When the gas-phase dissociative ionization e⁻ + SnMe2(tBu) → SnMe(tBu) + CH3⁺ + 2 e⁻ is calculated with r²SCAN-D4//ωB97X-D3(BJ) (remark: not checked against measurements), the thermochemical onset at 0 K is 11.85 eV.

When a parallel H-MoTe2 bilayer switching from AbA BcB to AbA CaC stacking by interlayer sliding (-4% in-plane biaxial strain, sites labeled bottom to top, uppercase for anions and lowercase for cations) is calculated with DFT-LDA (remark: not checked against measurements; the LDA lacks long-range dispersion), the interlayer E_bind is 12.94 meV Å⁻².

When SrAg5 (P6/mmm, No. 191) is calculated with r²SCAN+SOC (remark: not checked against measurements), the SF, summed over both spins is 25.5 Å⁻², the average Fermi velocity is 10.2 ×10⁵ m/s and the density of states at the Fermi level is 0.357 states/(eV atom).

When one aluminum atom incorporated on the zirconium sublattice of ZrSi2 at 4.3 Å below the silicon-terminated (021) face (axes c < a < b) is calculated with rev-vdW-DF2 (remark: this method missed its lab check on pure metals; reference state: metastable, as a structure with a displaced host atom lies lower), the segregation energy ΔE_seg referenced to a like site 4.6 Å beneath the surface (negative values favour this site) is 0.10 eV.

We ran r²SCAN+rVV10 on the reaction O-H* + AlMe2(OiPr) → O-AlMe2* + iPrOH (AlMe2(OiPr) = isopropoxodimethylaluminium) on a-Al2O3 slab with 7.2 surface OH per nm² (supercell area of 1.11 nm²) (remark: an unconfirmed saddle; one patch of a glass that a learned potential made; the slab has a lower form) and found that its Bader net atomic charge of the reacting Al at the saddle point is 2.47 e.

When calcium-doped Hf0.5Zr0.5O2, monoclinic P21/c polymorph, 9.38% cation-site substitution, 4.69% of O sites vacant as compensation (fully relaxed, single Zr15Hf14Ca3O61 SQS) is calculated with r²SCAN+rVV10 (remark: not checked against measurements), the smallest of the three pseudocubic lattice parameters is 5.159 Å, the intermediate pseudocubic lattice parameter is 5.184 Å and the pseudocubic long-axis length is 5.313 Å.

When the etch step *Mo + *F → MoF(g) (the Mo is an adatom, and takes F from the terrace) on Mo(110) with a terrace F density of 0.9 per nm² (cell area 1.12 nm²) is calculated with r²SCAN+rVV10 (remark: the open-shell product is less sure), the ΔZPE for the step to the separated products is -0.04 eV.

When the reaction Al-N + H2O → Al-OH + H-N of one molecule with one Al-N bond in vitreous Al3O3N (for a single site chosen for its low-energy transition state, bond length 1.87 Å, the Al under attack bound to 2 O and 2 N and the departing N to 4 Al, Al–N–Al angles to the bond 82°, 110° and 156°) is calculated with rev-vdW-DF2 on r²SCAN+rVV10 geometries (remark: the same calculation in r2SCAN+rVV10 missed its lab check on reaction energies; a learned potential made the glass; other bonds change too; the search is unsure in glasses with a metal), the reaction energy relative to the gas-phase molecule and the pristine glass (negative = exothermic) is -0.14 eV.

We ran r²SCAN+rVV10 on antipolar orthorhombic (Pbca) Hf0.5Zr0.5O2 doped with 3.12 cat.% Ca, charge-compensated by oxygen vacancies on 1.56% of the O sites (epitaxially strained to the (111) plane of the polar phase at +3% biaxial strain, in its own lowest-energy orientation, single Zr16Hf15CaO63 SQS) and found that its average Bader charge of Ca is 1.60 e, its average Bader charge of Hf is 2.73 e, its average Bader charge of Zr is 2.69 e and its average Bader charge of O is -1.36 e.

When slip by 1/3[-1-123] on (11-22) in Hf (P63/mmc) is calculated with PBEsol on r²SCAN geometries (remark: not checked against measurements), the unstable stacking energy, atoms relaxed laterally as well as along the fault normal is 935 mJ/m².

When a pair of neutral Si and Os atoms in vacuum (head-on approach along the lowest potential curve found, at the stated c.m. energy) is calculated with scalar-relativistic CCSD(T) (remark: not checked against measurements; lacks spin-orbit coupling, which matters here), the closest-approach distance at 1 eV is 1.666 Å, the closest-approach distance at 3 eV is 1.613 Å, the closest-approach distance at 10 eV is 1.479 Å, the closest-approach distance at 30 eV is 1.286 Å, the closest-approach distance at 100 eV is 1.032 Å and the closest-approach distance at 300 eV is 0.802 Å.

When the Ir(111) slab with a single Br-for-Ir substitution at 4.4 Å depth is calculated with r²SCAN+rVV10 on rescaled rev-vdW-DF2 geometries (remark: the same calculation in rev-vdW-DF2 missed its lab check on pure metals), the incorporation energy of Br in place of Ir (Br supplied by gaseous HBr minus ½ H2, displaced atom going to crystalline Ir) is 5.23 eV.

We ran r²SCAN+rVV10 on the band of the Si-H stretch of SiH bonded to C and two Si (one mode per cell) at the reacting site after the step SiH4(g) → SiH3* + H* (at the two atoms of one dimer (bare Si and bare C)) on bare Si(001) slab with the (2×1) reconstruction (simulation cell of 2.4 nm²) (remark: the structure has an imaginary mode, so may not be a minimum; the product may have lower forms) and found that its wave number (harmonic) is 2169 cm⁻¹, its 0→1 transition wavenumber (Morse oscillator estimate) is 2089 cm⁻¹ and its harmonic wavenumber ν̃ of the deuterated analogue (D instead of H) is 1560 cm⁻¹.

We ran r²SCAN+rVV10//rev-vdW-DF2 on the reaction Ru(C2H5)Cp(CO)* → Ru(C2H5)(CO)* + (Cp)* on Ru(10-11) (remark: this method puts whole depositions too far uphill; a bond is so stretched that an adsorbate may be little more than its pieces) and found that its reaction energy for separately adsorbed reactants and products is -0.47 eV.

When an ordered monolayer of the aminosilane C16H37NSi (O-H* + R-SiMe2(NMe2) → O-SiMe2R* + HNMe2, R = dodecyl) on (0001) plane of low quartz (α-SiO2) with a silanol number of 9.7 OH/nm² (all geminal) is calculated with r²SCAN+rVV10 on rev-vdW-DF2 geometries (remark: this kind of calculation missed its lab check), the energetically most favorable coverage on a per-molecule basis (out of 1.95, 2.44 and 3.25) is 1.95 molecules/nm².

When interstitial Ar atom at a coherent twin interface on the (111) plane of Ge (Fd-3m, No. 227) (q = 0) is calculated with PBEsol on rescaled r²SCAN geometries (VASP) (remark: not checked against measurements), the segregation energy for the most stable site in the planar fault, with negative values meaning binding is -1.296 eV.